r²SCAN predicts that V_N^{0} (next to 6 Hf) in ScHf3N4 (scandium hafnium nitride) [Pm-3m] (32-atom cell) has a near-Fermi-level density of states (DOS, window half-width ≈ 0.4 eV) of 0.277 states/eV per atom.
HSE12s predicts that PdRh2S4 (palladium rhodium sulfide) [I41/amd] has a near-Fermi-level density of states (DOS, window half-width ≈ 0.4 eV) of 0.466 states/eV per atom.
MACE-MPA-0 (machine-learned potential) predicts that intermetallic MgHf3Ti2Ni6 [Immm] has a volume of 15.2 A^3/atom.
r²SCAN gives the (11-20) surface of CaAu2AgZn2 [P-3m1] (8.9 Å film) a surface formation energy of 1.00 J/m^2.